formula; space group; system; functional; remark; result
h-BN; -; Si_{B}-V_{N} complex, q = -1, S = 1/2, approximately C2 symmetry, experimental lattice; PBEsol on HSE06 geometries; -; "integrated spin density summed over all B sites 0.49 electrons; integrated spin density summed over all N sites 0.19 electrons; integrated spin density summed over all Si sites 0.32 electrons"
4H-SiC; P6_3mc; B_{C}-F_{i} complex, polytype: 4H, site: C (k), charge: -1, electron spin: 1/2, symmetry: ~Cs; r2SCAN on HSE06 geometries; this charge is never the stable one; "integrated spin density summed over all B sites 0.41 electrons; integrated spin density summed over all C sites 0.24 electrons; integrated spin density summed over all F sites 0.10 electrons; integrated spin density summed over all Si sites 0.25 electrons"